First-principles data

r2SCAN+SOC run on TiFeCo2Ir2Ga2 in P-4m2 finished: magneto-crystalline anisotropy energy density K_MCA = -2.02 MJ/m³, MCA energy = -0.44 meV per magnetic atom
r2SCAN+rVV10 and r2SCAN run on S4I2O15 in P1 finished: electron Fröhlich coupling constant = 6.93
r2SCAN+rVV10 run on Ge(110) (Fd-3m) grown on Ga2AsP(112) (P-4m2) [zincblende (110)], coincidence cell 2 finished: interface dipole barrier = 0.06 eV
r2SCAN+rVV10 with HSE06 band edges run on Ni2Ge(100) (Pnma) on a BiVO4(010) (C2/c) substrate (remark: this method failed a lab check: a barrier's change between two metals on one substrate) finished: n-SBH = 0.23 eV
r²SCAN run on NaH2PO4·2H2O in P212121 finished: dimensionless Fröhlich hole–phonon coupling constant = 14.5
HSE06 run on sapphire (Al2O3), hafnium–chlorine defect pair (Hf_Al–Cl_O) (remark: the host may rearrange around Cl_O–Hf_Al(-3); some electrons of Cl_O–Hf_Al(-3) may be the host's own; a lower state of Cl_O–Hf_Al(-3) may be missing; shallow levels aren't counted) finished: lowest stable charge state = -3 e
r2SCAN+rVV10 run on LiOsCl6 in C2/m finished: EFG asymmetry parameter η at the Li site = 0.05, electric field gradient (EFG) V_zz at osmium nuclei = -5.61 ×10²¹ V/m², EFG asymmetry parameter η at the Os site = 0.38
r²SCAN run on Na4CeNp3N8 in R-3m finished: E_hull = 15 meV per atom